Calculated properties

Crystal; Symmetry; Theory; Atomic volume [Å³/atom]
YNiGa; Pnma; r2SCAN; 17.8
tetragonal CsN3; I4/mcm; r2SCAN; 21.8
Pt2HfSi; Pnma, #62; r2SCAN; 15.9
AlSiTe; R-3m; optB86b-vdW; 27.2
Sr2Rh; Fm-3m, #225; r2SCAN; 32.2
Ru4Al3Ge; Pmmm; r2SCAN; 13.3
Na2NiH5; P4/mmm, #123; r2SCAN; 10.3
Mg2VN3; Cmc2_1, #36; r2SCANh; 11.9
half-Heusler ZrPdPb; -; r2SCAN; 22.2
La5Sb4S; I4/m, #87; r2SCAN; 33.4
Ti2VO4; Fdd2; r2SCANh; 10.4
Pd3Te8; R-3m, #166; r2SCAN; 26.0
BaZnCoF7; P2_1/c, #14; r2SCAN+U; 13.0
NiTeO4; P2_1/c, #14; r2SCAN+U; 11.0
Ca4ZnO5; R-3m, #166; r2SCANh; 12.8
Sr4Bi2O; I4mm; r2SCAN0; 31.4